Calculated properties

isolated Co adatom on Cu(111) with 25% Mo in the top layer by GGA-PBEsol (remark: functionals disagree on its spin; the added element's arrangement is assumed) => adatom–surface-atom exchange energy -1.169 eV
single Mn adatom on 1.5% biaxially tensile-strained Au(111) by r2SCAN+rVV10 => adatom–surface-atom exchange energy -0.569 eV
Ge adatom on Pd(100) by GGA-PBEsol => adatom–surface-atom exchange energy 0.504 eV